Calculated properties

1. monoclinic ZrO2 (space group P21/c), Nb_Zr–C_O pair, charge 0, spin 1/2, on the O site with 4 Zr at a mean 2.21 Å, about C1 symmetry, nucleus: Zr with 6 O at 2.04 to 2.32 Å and 1 C at 2.27 Å, 2.27 Å from the atom with the most spin: DD-PBE0 on HSE06 geometries (remark: this charge is never the stable one) net spin on the atom (in its Voronoi cell) 0.026 electrons
2. 4H-SiC, Ti_Si–Sc_Si pair, 4H polytype, charge 0, spin 1/2, on the quasi-cubic site of Si and the quasi-cubic site of Si, about C1 symmetry, nucleus: Si with 4 C at 1.87 to 1.88 Å, 1.87 Å from the atom with the most spin: HSE net spin on the atom (in its Voronoi cell) 0.001 electrons, net s spin on the atom (in its PAW sphere) -0.003 electrons, net p spin on the atom (in its PAW sphere) -0.006 electrons, net d spin on the atom (in its PAW sphere) 0.009 electrons
3. A-La2O3, Zr_La–Hf_La pair, charge +1, spin 1/2, about Cs symmetry, nucleus: La with 7 O at 2.39 to 2.65 Å, 4.0 Å from the atom with the most spin, mean of 2 alike: r2SCAN on HSE06 geometries (remark: this charge is never the stable one) net spin on the atom (in its Voronoi cell) 0.007 electrons
4. diamond cubic Si, Se_Si–In_Si pair, charge 0, spin 1/2, about C3v symmetry, nucleus: Si with 4 Si at 2.36 Å, 4.49 Å from the atom with the most spin, mean of 3 alike: PBEsol on HSE06 geometries (remark: probably depends on the cell's size) net spin on the atom (in its Voronoi cell) 0.002 electrons
5. zinc-blende GaP, Zn_Ga–O_P pair, charge -1, spin 1/2, about Cs symmetry, nucleus: Ga with 4 P at 2.35 to 2.37 Å, 3.92 Å from the atom with the most spin, mean of 2 alike: HSE (remark: this charge is never the stable one) net spin on the atom (in its Voronoi cell) 0.027 electrons, net s spin on the atom (in its PAW sphere) 0.009 electrons, net p spin on the atom (in its PAW sphere) 0.010 electrons, net d spin on the atom (in its PAW sphere) 0.004 electrons
6. monoclinic HfO2 (space group P21/c), S on O's site next to Zr on Hf's site, charge -1, spin 1/2, on the O site with 3 Hf at a mean 2.08 Å, about C1 symmetry, nucleus: Hf with 6 O at 2.04 to 2.34 Å and 1 S at 2.37 Å, 4.47 Å from the atom with the most spin: r2SCAN on HSE06 geometries net spin on the atom (in its Voronoi cell) 0.004 electrons
7. alpha-quartz SiO2 (space group P3221), Ga on Si's site next to interstitial Cu, charge +1, spin 1/2, about C1 symmetry, nucleus: Ga with 4 O at 1.74 to 1.91 Å, part of the defect, 2.8 Å from the atom with the most spin: HSE net spin on the atom (in its Voronoi cell) -0.001 electrons, net s spin on the atom (in its PAW sphere) -0.001 electrons, net p spin on the atom (in its PAW sphere) -0.001 electrons, net d spin on the atom (in its PAW sphere) -0.001 electrons
8. MgO (space group Fm-3m), B on Mg's site next to Ti on Mg's site, charge -1, spin 1, about Cs symmetry, nucleus: Ti with 6 O at 2.08 to 2.28 Å and 1 B at 2.17 Å, part of the defect and with the most spin: DD-PBE0 on HSE06 geometries net spin on the atom (in its Voronoi cell) 1.334 electrons
9. α-Al2O3, Au_Al, charge 0, spin 1, about C3 symmetry, nucleus: Au with 6 O at 2.06 to 2.16 Å, part of the defect and with the most spin: r2SCAN on HSE06 geometries net spin on the atom (in its Voronoi cell) 0.933 electrons
10. wurtzite GaN, Ir_i, charge +2, spin 1/2, about Cs symmetry, nucleus: Ir with 3 N at 1.74 to 2.18 Å and 4 Ga at 2.33 to 2.73 Å, part of the defect and with the most spin: DD-PBE0 on HSE06 geometries (remark: this charge is never the stable one) net spin on the atom (in its Voronoi cell) 0.507 electrons
11. HfZrO4 (space group Pc), H_i–Ga_Hf pair, polar orthorhombic phase, Hf and Zr in alternate (001) planes, charge +1, spin 1/2, about C1 symmetry, nucleus: Zr with 7 O at 2.04 to 2.28 Å, 2.14 Å from the atom with the most spin: PBEsol on HSE06 geometries (remark: a lower, rearranged state exists) net spin on the atom (in its Voronoi cell) -0.006 electrons
12. β-Si3N4 (space group P63/m), Tc on Si's site, charge 0, spin 1/2, about Cs symmetry, nucleus: Si with 4 N at 1.71 to 1.75 Å, 3.27 Å from the atom with the most spin, mean of 2 alike: PBEsol on HSE06 geometries net spin on the atom (in its Voronoi cell) 0.007 electrons
13. cubic diamond (C), Ag_C, charge +2, spin 1/2, about C3v symmetry, nucleus: Ag with 12 C at 1.89 to 2.56 Å, part of the defect, 1.89 Å from the atom with the most spin: DD-PBE0 on HSE06 geometries net spin on the atom (in its Voronoi cell) 0.136 electrons
14. diamond-cubic Ge (space group Fd-3m), Mn on Ge's site, at the measured lattice, charge -1, spin 2, about Cs symmetry, nucleus: Ge with 4 Ge at 2.42 to 2.46 Å, 4.06 Å from the atom with the most spin, mean of 2 alike: r2SCAN on HSE06 geometries net spin on the atom (in its Voronoi cell) 0.016 electrons
15. zinc-blende SiGe (space group F-43m), Au on Si's site, an ordered alloy, charge 0, spin 1/2, about Cs symmetry, nucleus: Ge with 3 Si at 2.35 to 2.39 Å and 1 Au at 2.43 Å, 4.06 Å from the atom with the most spin: r2SCAN on HSE06 geometries (remark: not the lowest state that a search found; the ground state is unsure; sensitive to the k-mesh) net spin on the atom (in its Voronoi cell) 0.060 electrons
16. bixbyite In2O3 (space group Ia-3), F_O–C_O pair, charge 0, spin 1/2, about C1 symmetry, nucleus: In with 4 O at 2.11 to 2.23 Å and 1 C at 2.17 Å, 2.17 Å from the atom with the most spin: PBEsol on HSE06 geometries (remark: this charge is never the stable one) net spin on the atom (in its Voronoi cell) 0.016 electrons
17. wurtzite AlN (space group P63mc), Ni_Al, charge +1, spin 1, about C3v symmetry, nucleus: Ni with 4 N at 1.89 to 1.93 Å, part of the defect and with the most spin: PBEsol on HSE06 geometries (remark: may be spin-contaminated) net spin on the atom (in its Voronoi cell) 1.145 electrons